- intermetallic V3W3Al (P-1): r²SCAN states at the Fermi level 0.84 per eV per atom
- Y3P2Se (P-3m1): r²SCAN states at the Fermi level 0.21 per eV per atom
- intermetallic ZrPt2Cu (Pmmn): r²SCAN states at the Fermi level 0.35 per eV per atom
- intermetallic Y2Mg5 (Ibam): r²SCAN states at the Fermi level 0.85 per eV per atom
- GeIrS4 (C2/m): r²SCAN+rVV10 states at the Fermi level 0.79 per eV per atom
- Zr3Fe7Co2 (R-3m): r²SCAN states at the Fermi level 0.76 per eV per atom
- titanium chromium boride (TiCr2B4) (Immm): r²SCAN states at the Fermi level 0.50 per eV per atom
- Sc2FePt (P4/mmm): r²SCAN states at the Fermi level 0.94 per eV per atom
- intermetallic Y3MgAl2 (P4/mmm): r²SCAN states at the Fermi level 0.50 per eV per atom
- intermetallic Hf2Ga2Al3 (C2/m): r²SCAN states at the Fermi level 0.26 per eV per atom
- intermetallic Y4RhCu3 (Pmm2): r²SCAN states at the Fermi level 0.61 per eV per atom
- intermetallic SrRh2Al8 (Pbam): r²SCAN states at the Fermi level 0.14 per eV per atom
- intermetallic Sc3Zn11 (Immm): r²SCAN states at the Fermi level 0.48 per eV per atom
- intermetallic Ba5Ga6 (Cmmm): r²SCAN states at the Fermi level 0.44 per eV per atom
- EuMn2O5 (Pbam): r²SCAN+U states at the Fermi level 0.24 per eV per atom
- intermetallic SrPt3Cu2 (P6/mmm): r²SCAN states at the Fermi level 0.45 per eV per atom